{"compound": "silicon", "system": "pair made of a zinc substitutional and hydrogen in an interstitial position, charge -1, Cs symmetry", "method": "HSE06 at r2SCAN's lattice", "d(H–Si) at the defect (64-atom host supercell, 1 k-point) [Å]": 1.502}